formula	symmetry	system	method	remark	result	expt.
TaNbAsBi	Cm, monoclinic	-	r2SCAN	-	D_calc 11.50 g/cc; mean nearest-neighbour distance 2.674 Å; a 12.58 Å; lattice constant b 3.616 Å; lattice parameter c 7.364 Å; conventional unit-cell parameter β 105.9 deg	-
LiBrI₆	R3̄m, rhombohedral	-	PBEsol	-	D_calc 4.018 g/cc; mean nearest-neighbour distance 2.845 Å; a 12.43 Å; lattice parameter c 7.866 Å; ⟨d_NN⟩ (Li site, 6-fold coordination) 3.190 Å	-
Sc₃LaAs₄S₄	Pm, monoclinic	-	HSE06	-	D_calc 4.708 g/cc; mean nearest-neighbour distance 2.596 Å; a 6.787 Å; lattice constant b 3.607 Å; lattice parameter c 10.12 Å; conventional unit-cell parameter β 92.07 deg	-
Al₂InAg₃Se₆	I2₁2₁2₁, orthorhombic	-	HSE06	-	D_calc 5.166 g/cc; mean nearest-neighbour distance 2.500 Å; a 6.044 Å; lattice constant b 6.060 Å; lattice parameter c 33.92 Å	-
In₃AgSb₂Se₂	P4̄m2, tetragonal	-	r2SCAN	-	D_calc 5.607 g/cc; mean nearest-neighbour distance 2.722 Å; a 4.506 Å; lattice parameter c 12.45 Å; ⟨d_NN⟩ (Sb site, 4-fold coordination) 2.808 Å	-
Ni₇Nb	Fm3̄m, cubic	-	PBEsol	doubtful	D_calc 9.348 g/cc	-
Cd₂Ta₅C₃	R3̄m, rhombohedral	-	r2SCAN	-	D_calc 13.17 g/cc; mean nearest-neighbour distance 2.344 Å; a 3.146 Å; lattice parameter c 51.45 Å; ⟨d_NN⟩ (Cd site, 12-fold coordination) 3.100 Å	-
Sn₃HfS₆Te₂	P3m1, trigonal	-	r²SCAN+D3(BJ)	-	D_calc 5.466 g/cc; mean nearest-neighbour distance 2.629 Å; a 3.739 Å; lattice parameter c 24.64 Å; ⟨d_NN⟩ (Hf site, 3-fold coordination) 2.520 Å	-
Ru₃Nb₂Mn₃	Cmmm, orthorhombic	-	r2SCAN	-	D_calc 9.112 g/cc; mean nearest-neighbour distance 2.673 Å; a 6.465 Å; lattice constant b 8.593 Å; lattice parameter c 4.289 Å; average Mn-site bond length (first coordination sphere) 2.829 Å	-
Bi2Se3	Pccn	-	r2SCAN	-	D_calc 6.608 g/cc; mean nearest-neighbour distance 2.735 Å; a 5.797 Å; lattice constant b 16.48 Å; lattice parameter c 6.892 Å; average Se-site bond length (first coordination sphere) 3.115 Å	Bi2Se3 (hexagonal, R-3m): density = 7.5 g/cm³ (298 K)
Ru₈Co	I4/mmm, tetragonal	-	PBEsol	-	D_calc 12.28 g/cc; mean nearest-neighbour distance 2.623 Å; a 7.923 Å; lattice parameter c 3.736 Å; ⟨d_NN⟩ (Ru site, 12-fold coordination) 2.643 Å	-
H₈Mn₃P₂O₁₂	P2₁/c, monoclinic	-	HSE06	not the ground state	D_calc 2.998 g/cc; mean nearest-neighbour distance 1.343 Å; a 9.405 Å; lattice constant b 4.754 Å; lattice parameter c 10.73 Å; conventional unit-cell parameter β 99.72 deg	density = 2.96 g/cm³ (metaswitzerite, calculated from X-ray cell)
InCoFe	P6₃/mmc, hexagonal	-	PBEsol	-	D_calc 9.222 g/cc; mean nearest-neighbour distance 2.516 Å; a 4.313 Å; lattice parameter c 5.133 Å; ⟨d_NN⟩ (In site, 11-fold coordination) 2.674 Å	-
Cu₃AsSe₄	P4̄3m, cubic	-2% [001] uniaxial strain	r2SCAN	-	D_calc 5.649 g/cc; mean nearest-neighbour distance 2.391 Å; shortest As–neighbor distance in the first coordination shell 2.479 Å; d_max from As to its first coordination shell 2.479 Å; average strain perpendicular to the loading direction 0.797 %	unstrained Cu3AsSe4 (I-42m): density = 5.61 g/cm³
CuNb₉	Cmmm, orthorhombic	-	r2SCAN	-	D_calc 8.587 g/cc; mean nearest-neighbour distance 2.745 Å; a 3.365 Å; lattice constant b 4.401 Å; lattice parameter c 23.49 Å; ⟨d_NN⟩ (Nb site, 14-fold coordination) 3.030 Å	-
YKS₂	R3̄m, rhombohedral	-	PBEsol	-	D_calc 3.186 g/cc; mean nearest-neighbour distance 2.841 Å; a 3.995 Å; lattice parameter c 21.74 Å; ⟨d_NN⟩ (Y site, 6-fold coordination) 2.738 Å	a = 4.022, c = 21.85 Å (α-NaFeO2 type)
CuOF	Pna2₁, orthorhombic	-	r²SCAN+D3(BJ)	-	D_calc 5.063 g/cc; mean nearest-neighbour distance 1.847 Å; a 10.54 Å; lattice constant b 6.923 Å; lattice parameter c 7.088 Å; average F-site bond length (first coordination sphere) 1.907 Å	-
Li₈Ni	I4/mmm, tetragonal	-	PBEsol	-	D_calc 1.268 g/cc; mean nearest-neighbour distance 2.654 Å; a 8.555 Å; lattice parameter c 4.088 Å; ⟨d_NN⟩ (Li site, 12-fold coordination) 2.886 Å	-
Hf4SnC3	P63/mmc	-	r2SCAN	-	D_calc 12.15 g/cc; mean nearest-neighbour distance 2.360 Å; a 3.314 Å; lattice parameter c 24.96 Å; ⟨d_NN⟩ (Sn site, 12-fold coordination) 3.189 Å	-
HgScMg₂	I4/mmm, tetragonal	-	r2SCAN	-	D_calc 5.697 g/cc; mean nearest-neighbour distance 2.994 Å; a 5.059 Å; lattice parameter c 13.40 Å; ⟨d_NN⟩ (Hg site, 8-fold coordination) 2.984 Å	-
Zn₄PbS₅	I4/mmm, tetragonal	-	r2SCAN	-	D_calc 5.602 g/cc; mean nearest-neighbour distance 2.456 Å; a 3.817 Å; lattice parameter c 25.60 Å; ⟨d_NN⟩ (Zn site, 6-fold coordination) 2.631 Å	-
Zr₂Se₃	R3̄, rhombohedral	-	r2SCAN	-	D_calc 5.869 g/cc; mean nearest-neighbour distance 2.716 Å; a 6.541 Å; ⟨d_NN⟩ (Zr site, 6-fold coordination) 2.727 Å	-
SnHgCuAgSe₄	Ama2, orthorhombic	-	r2SCAN	-	D_calc 6.323 g/cc; mean nearest-neighbour distance 2.497 Å; a 8.268 Å; lattice constant b 8.251 Å; lattice parameter c 12.42 Å	-
TiPbP₂O₈	C2/m, monoclinic	-	r2SCAN	-	D_calc 4.695 g/cc; mean nearest-neighbour distance 1.650 Å; a 8.163 Å; lattice constant b 5.216 Å; lattice parameter c 7.404 Å; conventional unit-cell parameter β 93.09 deg	-